{"compound": "In3Ga5As8", "space_group": "R3m", "system": "at 4 GPa", "method": "DFT (PBEsol)", "remark": "doubtful: the gap is so narrow that the bands may be crossed or inverted", "theoretical band gap [eV]": 0.02}
{"compound": "orthorhombic Cr₂CuN", "space_group": "Pmmn", "method": "HSE12", "theoretical band gap [eV]": 0.00}
{"compound": "hexagonal Al₃Cu₂NiSc₃", "space_group": "P6̄2m", "method": "WC", "theoretical band gap [eV]": 0.00}
{"compound": "tetragonal XeF₂ (xenon difluoride)", "space_group": "I4/mmm", "method": "r2SCANh", "theoretical band gap [eV]": 4.47}